DFT results

r²SCAN gives Cd2TcO4 (No. 55) a largest atomic moment of 1.76 μB, a magnetisation of 0.00 T and a lead of parallel spins over the best other order of -12 meV per magnetic atom.

r2SCAN+U predicts that Mn2ClF3 (Imm2) has a largest atomic moment of 4.11 μB, a magnetisation of 0.00 T and a lead of parallel spins over the best other order of -15 meV per magnetic atom.

r²SCAN predicts that Co3GaGe2 (No. 191) has a largest atomic moment of 0.92 μB, a magnetisation of 0.00 T, a size of the spin polarisation at Fermi level of 0.0 % and a lead of parallel spins over the best other order of -18 meV per magnetic atom.

r2SCAN+rVV10 gives Cs2TlCl6 (No. 225) a largest atomic moment of 0.14 μB, a magnetisation of 0.04 T, a size of the spin polarisation at Fermi level of 98 % and a lead of parallel spins over the best other order of 10 meV per magnetic atom.